{"compound": "KLiTeBr4Cl2", "space_group": "C2", "method": "MGGAC", "remark": "doubtful", "directionally averaged hole effective mass (harmonic mean) [m_e]": 3.335}
{"compound": "Ce1 Ga1", "space_group": "Cmcm", "system": "(001) biaxial strain, ε = -2%", "method": "rMS-RPBEl", "density of states within about 0.2 eV of the Fermi energy [states/eV per atom]": 1.967, "mean Fermi speed [10⁵ m/s]": 1.002, "spin polarization near the Fermi level [%]": 76.10, "highest spin magnetic moment among all atomic sites [μB]": 0.785}